First-principles data

1. CH2CH* + O* → CH2C* + OH* step on the (10-15) surface of Ru: RPBE//rev-vdW-DF2 (remark: not checked against measurements) reaction energy (each species adsorbed separately) -0.34 eV
2. OH-terminated amorphous SiO2 (4.1 OH nm⁻²), reaction O-H* + SiH3Me → O-SiH2Me* + H2 (SiH3Me = methylsilane), in-plane cell area 1.45 nm²: rev-vdW-DF2//r²SCAN+rVV10 (remark: not checked against measurements; one patch of a glass that a learned potential made; the slab has a lower form) reaction energy (from the separated reactants to the adsorbed products) -1.12 eV, reaction energy (from the separated reactants to the separated products) -1.08 eV, desorption energy of the gaseous product 0.05 eV
3. MgSiO3 (amorphous), reaction Mg-O + H2O → Mg-OH + H-O of one molecule with one Mg-O bond, one Mg–O bond (1.91 Å, chosen for a low saddle-point energy), Mg under attack 5-fold coordinated by O, leaving O shared by 1 Si and 2 Mg at 88° and 170° to the bond: r²SCAN on r²SCAN+rVV10 geometries (remark: the same calculation in r2SCAN+rVV10 missed its lab check on reaction energies; a learned potential made the glass; other bonds change too; the search is unsure in glasses with a metal; the attacked bond doesn't fully break) reaction energy (from the free gas and the empty glass, negative if favourable) -0.71 eV
4. F⁻-induced Si–O bond scission in the SiO2 model cluster Si(OSiH3)3-OH in water, 3 additional explicit water molecules, 1 M etchant, associative mechanism: PBE0-D3(BJ)/SMD//B3LYP-D4 (remark: this method missed its lab check) Gibbs energy barrier at 25 °C (largest rise from the reactants or any minimum reached first) 92.2 kJ/mol, log10 of the Eyring rate per bond in s⁻¹ (25 °C, 1 mol/L of etchant) -3.4